Formula; Space group; Functional; Remark; Result; observed
Fd-3m C(110) on Ia-3 Sc2O3(110); -; r²SCAN+rVV10; -; shortest nearest-neighbour distance across the interface 1.44 Å; -
P2/c MgWO4 (010) covered by Fm-3m TiC (100); -; r²SCAN+rVV10; this method failed a lab check: work of separation; work of separation 0.529 J/m²; -
B27 TiSi; -; r2SCAN meta-GGA; -; "elastic shear modulus 106 GPa; tensile modulus 259 GPa"; Young's modulus = 214.84 GPa
ZrSe2 on GaTe; -; r²SCAN+rVV10 with HSE06 band edges; this method failed a lab check: barrier for holes; valence band discontinuity ΔEv (positive if higher in the bottom layer) 0.286 eV; -
GaAsP (P content 12.5%)–AlGaAs (Al content 31.25%) heterointerface on a (110) GaAs substrate; -; HSE06+SOC; -; "conduction band discontinuity ΔEc (positive if higher in the second layer) 0.194 eV; valence band discontinuity ΔEv (positive if higher in the first layer) 0.139 eV; calculated bandgap of the first layer 1.39 eV; calculated bandgap of the second layer 1.72 eV"; -
Cd4OS3(110); Pmn21; r2SCAN meta-GGA; -; valence band maximum below the vacuum level 6.54 eV; -
R-3m Ba3Nb2O8 (0001) covered by Fm-3m Cu (111); -; r²SCAN+rVV10; -; "shortest nearest-neighbour distance across the interface 1.96 Å; potential step due to the interface dipole 2.13 eV"; -
Pca21 Bi2MoO6 (100)/Fd-3m Si (100) stack; -; r²SCAN+rVV10 with HSE06 band edges; -; "valence band discontinuity ΔEv (positive if higher in the film) -2.01 eV; conduction band discontinuity ΔEc (positive if higher in the film) -0.0840 eV"; -
I-42d AgInTe2 (001) covered by P63mc CdS (10-10); -; r²SCAN+rVV10; -; "work of separation 0.391 J/m²; shortest nearest-neighbour distance across the interface 2.55 Å; potential step due to the interface dipole -0.340 eV"; -
Pna21 MgGeN2 (010)/F-43m GaAs (110) stack; -; r²SCAN+rVV10 with HSE06 band edges; -; "valence band discontinuity ΔEv (positive if higher in the film) -1.91 eV; conduction band discontinuity ΔEc (positive if higher in the film) 0.945 eV"; -
Pm-3m LuMg (100) covered by Fd-3m LaPt2 (100); -; r²SCAN+rVV10; -; "work of separation 3.46 J/m²; shortest nearest-neighbour distance across the interface 2.51 Å; work function difference (film minus the substrate) 0.783 eV"; -
Fm-3m AcH2 (110) on a R-3 Ba2BiSbO6 (11-20) substrate; -; r²SCAN+rVV10 with HSE06 band edges; this method failed a lab check: a barrier's change between two metals on one substrate; "n-type Schottky barrier height -0.104 eV; p-type Schottky barrier height 2.81 eV"; -
Fm-3m Mg2Ge (111)/Fm-3m BaF2 (111) stack; -; r²SCAN+rVV10 with HSE06 band edges; -; "valence band discontinuity ΔEv (positive if higher in the film) 7.44 eV; conduction band discontinuity ΔEc (positive if higher in the film) -0.973 eV"; -
Fm-3m MgS (100) covered by I4/mmm Ca4Bi2O (001); -; r²SCAN+rVV10; -; "work of separation 0.432 J/m²; shortest nearest-neighbour distance across the interface 2.99 Å; potential step due to the interface dipole 0.220 eV"; -
AlSb/In0.625Ga0.375As0.4375Sb0.5625 on AlSb(001); -; HSE06+SOC; -; "conduction band discontinuity ΔEc (positive if higher in the second layer) -1.15 eV; valence band discontinuity ΔEv (positive if higher in the first layer) -0.255 eV; calculated bandgap of the first layer 1.54 eV; calculated bandgap of the second layer 0.141 eV"; -
Pnma Sb2Se3 (101)/I4/mmm Ba2ZrO4 (001) stack; -; r²SCAN+rVV10 with HSE06 band edges; -; "valence band discontinuity ΔEv (positive if higher in the film) -0.104 eV; conduction band discontinuity ΔEc (positive if higher in the film) -3.37 eV"; -
Fd-3m NdMg2(111) on P42/nmc HfO2(101); -; r²SCAN+rVV10; this method failed a lab check: work of separation; work of separation 1.55 J/m²; -
Fd-3m C(100) on P-43m Cu3TaSe4(100); -; r²SCAN+rVV10; -; shortest nearest-neighbour distance across the interface 1.95 Å; -
Fm-3m Al(111) on P-3m1 CaCd2As2(0001); -; r²SCAN+rVV10 with HSE06 band edges; this method failed a lab check: a barrier's change between two metals on one substrate; "n-type Schottky barrier height 0.843 eV; p-type Schottky barrier height 0.0626 eV"; -
1L MoSSe (S side down) supported on Sb (0001); -; r²SCAN+rVV10; -; "unrelaxed work of adhesion 0.265 J/m²; interfacial separation d_int 3.38 Å; work function Φ of the contact 4.21 eV; ΔE_vac on adding the sheet -0.351 eV"; -
Pnma SrCaSi(100) on Fm-3m MgO(100); -; r²SCAN+rVV10 with HSE06 band edges; -; "valence band discontinuity ΔEv (positive if higher in the film) 4.54 eV; conduction band discontinuity ΔEc (positive if higher in the film) -1.31 eV"; -
Pm-3m BaSnO3 (100) covered by Fm-3m SrS (100), coincidence cell 2; -; r²SCAN+rVV10; -; "work of separation 0.762 J/m²; shortest nearest-neighbour distance across the interface 2.56 Å; potential step due to the interface dipole -0.290 eV"; -
Pbam PbZrO3 (001)/Fm-3m CaSe (100) stack; -; r²SCAN+rVV10 with HSE06 band edges; -; "valence band discontinuity ΔEv (positive if higher in the film) -1.72 eV; conduction band discontinuity ΔEc (positive if higher in the film) -1.03 eV"; -
P63/mmc InSe(0001) on R-3m RbLaO2(10-11); -; r²SCAN+rVV10; -; "work of separation 0.211 J/m²; shortest nearest-neighbour distance across the interface 3.22 Å; potential step due to the interface dipole 1.14 eV"; -